First-principles data

rev-vdW-DF2 predicts that the band of the O-C stretch of CH3 bonded to O (mixed with the antisymmetric Si-O stretch of O bonded to two Si; the lower in wavenumber of 2 such; one mode per cell) at the reacting site after the step O-H* + SiPh(OMe)3 → O-SiPh(OMe)2* + MeOH on amorphous SiO<sub>2</sub> with a surface OH density of 4.1 nm⁻² (simulation cell of 1.5 nm²) (remark: not checked against measurements; one small patch, and a learned potential made the glass; the product may have lower forms) has an infrared intensity per cell for polarization perpendicular to the surface of 0.3 km/mol.

r2SCAN+rVV10 predicts that the band of the scissor of SiH2 bonded to two Si (2 modes per cell) at the reacting site before the step H* + H* → H2(g) (with one atom from each of two neighbouring top atoms that aren't dimerised (SiH-H and SiH-H); each site atom also has an outer H) on hydrogen-terminated Si(001) 2×1 surface (simulation cell of 2.4 nm²) (remark: not checked against measurements; this method's intensities are noisy on Si and Ge, and weak ones by twofold or more) has an infrared intensity per cell for polarization perpendicular to the surface of 25 km/mol.